Simulation summary

Cd4SiGeO8 (space group F-43m) was studied in MACE-MPA-0 (machine-learned potential), where its shear modulus (VRH average) equals 46.67 GPa, its E_VRH equals 125.9 GPa, its stiffness matrix element C11 equals 201.6 GPa, its stiffness matrix element C12 equals 107.8 GPa, its stiffness matrix element C44 equals 46.53 GPa and its ν (Hill average) equals 0.349.